1. transition state of the gas-phase oxidative addition Mo(EtCp)2 + Si2H6 → Mo(EtCp)2(SiH3)2, triplet pathway: ωB97X-D3(BJ) breaking Si-Si bond distance 2.40 Å, MBO(Si–Si) for the bond being broken 0.77, shorter forming Mo-Si bond length 2.72 Å, Mayer bond order of the shorter forming Mo-Si bond 0.46, interatomic distance of the longer forming Mo-Si bond 3.13 Å, Mayer bond index of the longer forming Mo-Si bond 0.23
2. complexation reaction [Ba(H2O)9]²⁺ + Cl⁻ → [BaCl(H2O)7]⁺ + 2 H2O in water: r2SCAN-D4/SMD//B3LYP-D4 with 12 explicit outer waters (remark: the same calculation in ωB97M-V/SMD missed its lab check; the method's mean absolute error on like measurements is 2.9 log units; a structure keeps a stray imaginary mode) log10 K_assoc at T = 25 °C -1.9
3. β-Si3N4, H_i–v_N complex, N site in a shell of 3 Si, mean radius 1.74 Å, charge states 0 and -1 with net moments of 0 μB and 1 μB respectively, the 0 state being metastable: HSE (remark: one charge is never the lowest (negative U)) (-1/0) thermodynamic transition level above the valence band edge 3.88 eV, (-1/0) thermodynamic transition level below the conduction band edge 1.88 eV
4. A-type La2O3, Cr_La center, M_tot = 5 μ_B at q = -2, M_tot = 4 μ_B at q = -3: HISS (remark: one charge is never the lowest (negative U); the spin is unsure; it has rearranged away from the named sites) mass-weighted displacement ΔQ between charge states -2 and -3 5.66 amu^½ Å, maximum ionic displacement between the -2 and -3 charge states 0.45 Å
5. B1 PbSe, F_Se center, atoms exchanged with reservoirs of the pure elements: rev-vdW-DF2 with HSE06 band edges (remark: not checked against measurements) E_form (E_F at midgap) -1.87 eV, preferred defect charge q with the electron chemical potential at mid-gap 1 e
6. hydroxylated m-HfO2(-111) surface (OH coverage: 2.3 nm⁻² terminal, 2.3 nm⁻² bridging), band of the C-C stretch of CH bonded to two C and Hf (mixed with the bend of CH bonded to two C and Hf; the higher in wavenumber of 2 such; 4 modes per cell) at the reacting site after the step O-H* + HfCp2Cl2 → O-Hf(C5H5)2Cl* + HCl, simulation cell of 1.3 nm²: GGA-PBEsol (remark: not checked against measurements; the product may have lower forms) infrared band strength per cell for out-of-plane polarisation 0.4 km/mol
7. molybdenum phosphide (MoP) in P-6m2, free-standing 0.84 nm thick (10-10) film, [0001] transport at 300 K, asymmetrically terminated film of 6 atomic planes, P-terminated top side decorated with ordered O adatoms at an areal density of 9.7 nm⁻², using atomic-sphere projection weights: r²SCAN relative contribution of adsorbed oxygen to the ballistic conductance 1.4 %, fraction of the ballistic conductance carried by layer 1 from the top (P) 0.7 %, fraction of the ballistic conductance carried by layer 2 from the top (Mo) 19.6 %, fraction of the ballistic conductance carried by layer 3 from the top (P) 1.2 %, fraction of the ballistic conductance carried by layer 4 from the top (Mo) 17.6 %, fraction of the ballistic conductance carried by layer 5 from the top (P) 3.0 %
8. Pca2_1 ZrO2 (100) slab in vacuum (6 cation layers), spontaneous polarization along c, 1×2 cell, bare surfaces, co-doped with 1 Ta (on Zr) and 1 N (on O) per 51 Å², dopants in the outermost cation plane: r2SCAN+rVV10 (remark: this method missed its lab check; the doped film is only metastable with the dopants in the middle) dopant segregation energy referenced to the mid-film site, negative when segregation is favored -0.566 eV per Ta
9. 1T-HfS2 in P-3m1, Ni on Hf's site: r2SCAN+rVV10 Bader charge of the Ni atom in charge state 0 0.82 e, Bader charge of the Ni atom in charge state -1 0.85 e, Bader charge of the Ni atom in charge state -2 0.89 e
10. β-Ga2O3 in C2/m, S on O's site next to Zn on Ga's site, charge 0, spin 1/2, on the Ga site with 4 O at a mean 1.84 Å and the O site with 3 Ga at a mean 1.91 Å, about Cs symmetry, nucleus: O with 3 Ga at 1.84 to 1.95 Å, 2.89 Å from the atom with the most spin, mean of 2 alike: HSE (remark: this charge is never the stable one) a_iso(¹⁷O) -13.7 MHz, uniaxial hyperfine constant b of the oxygen-17 nucleus (A∥ = a + 2b) -7.22 MHz, quadrupolar coupling constant χ of oxygen-17 5.24 MHz, quadrupolar asymmetry parameter η_Q 0.46, local spin population from Voronoi analysis 0.042 electrons, net s-electron spin within the atom's projector augmented-wave sphere 0.002 electrons
11. Ge–O bond scission in Ge(OGeH3)2(OH)-OGeH3, a molecular model of GeO2, via acidic hydrolysis with H3O⁺ in water, microsolvated by 3 extra waters, 1 mol/L etchant, associative route: LC-ωPBE-D3(BJ)/SMD//B3LYP-D4 (remark: this method missed its lab check; in ωB97M-V/SMD it lies below a neighboring minimum, so is no barrier from that side; probably too high, as the hydronium must stay beside the bond) G(TS2) − G(separated reactants) for H transfer at 25 °C 49.7 kJ/mol
12. diamond cubic Si in Fd-3m, Ga on Si's site next to interstitial Fe, in its lowest form at each charge: DD-r2SCAN P_min (q = +1, E_F at VBM), lowest principal value of the elastic dipole tensor P_ij (P > 0 for expansion) 4.0 eV, intermediate principal double-force moment of the defect (elastic dipole, positive = expansive), charge +1, Fermi level at the top of the valence band 5.3 eV, largest principal elastic dipole component, q = +1, Fermi level referenced to and set at the VBM (positive sign for lattice dilation) 6.3 eV